Computed values

TM gives nickel monoboride (NiB) (I4₁/amd) a density of states within about 0.2 eV of the Fermi energy of 0.561 states/eV per atom and an energy per atom referenced to the Cmcm structure of 16.51 meV per atom.
SevenNet-0+D3(BJ) (machine-learned potential) gives K₂SrSnS₄ (I4̄2m) a second-order elastic constant C11 of 46.84 GPa, a second-order elastic constant C12 of 5.38 GPa, a second-order elastic constant C13 of 11.83 GPa, a second-order elastic constant C33 of 67.19 GPa and a second-order elastic constant C44 of -1.64 GPa.
DFT-HSE06 predicts that HgSnSe (Cmme) has a calculated band gap of 0.00 eV.
r2SCAN+rVV10 gives La2PtTe (R-3m) a volume of 30.8 Å³/atom.
DFT-r2SCAN predicts that Ba₂V₂Se₂OF₂ (I4/mmm) (-0.75% strain applied along the [100] axis) (remark: not the ground state; without LO-TO splitting) has a highest optical phonon frequency at Γ of 377 1/cm.
PET-OMAD-S+D3(BJ) (machine-learned potential) predicts that indium(II) telluride (InTe) (R3̄m) (-0.8% biaxial strain parallel to (0001)) has a strain energy E_s of 0.857 meV per atom and an average in-plane stress (σ_xx + σ_yy)/2 (tensile > 0) of -0.522 GPa.
DFT-r2SCAN predicts that MgScCo₂Ni₂ (Imm2) has a density of states within about 0.4 eV of the Fermi energy of 0.703 states/eV per atom, a spin polarisation near the Fermi level of -41.65 %, a highest Γ-point phonon frequency of the simulation cell of 334.6 1/cm, a largest atomic spin magnetic moment of 1.668 Bohr magnetons and a ΔH_mix relative to MgScNi₄ (F4̄3m) and MgScCo₄ (F4̄3m) of 23.00 meV per atom.
In experiments on Bi2Se3 (phase not stated), the band gap is 0.3 eV (bulk, approximate). r2SCAN+rVV10 predicts that bismuth triselenide (Bi₂Se₃) (P2₁/m) has a calculated band gap of 1.12 eV.
DFT-PBEsol predicts that TaNbZn (P4/nmm) (remark: without LO-TO splitting) has a highest optical phonon frequency at Γ of 220 1/cm.
DFT-HSE06 gives LiCdSb (F4̄3m) (remark: doubtful: it includes the strain energy of another functional's geometry) an E_f of -0.47 eV/atom.
SevenNet-l3i5 (machine-learned potential) gives MgSnP₂ (I4̄2d) (+2.4% strain applied along the [110] axis) a strain energy E_s of 3.165 meV per atom and a uniaxial stress (tension positive) of 1.661 GPa.
r2SCAN+D4 predicts that CsKSe (R3̄m) has an E_f of -1.26 eV/atom.
r2SCAN+rVV10 gives CaZn₂SiAs (I4mm) a volume of 18.9 Å³/atom.
LAK predicts that Au₂CdGeTe₄ (I4̄2m) has a density of states within about 0.2 eV of the Fermi energy of 0.049 states/eV per atom.
DFT-r2SCAN gives CdHg3Se4 (P-43m) a mean κ_lat (T = 300 K) of 0.597 W/m·K and a mean phonon thermal conductivity κ_ph at 300 K, excluding phonon-isotope scattering of 0.598 W/m·K.
PBEsol+DMFT gives RuCo₂Ag (P3m1) a long-time d-shell moment in the paramagnet (maximum over sites) of 1.105 Bohr magnetons, an instantaneous d-shell moment (maximum over sites) of 1.730 Bohr magnetons and an effective mass enhancement of 2.465.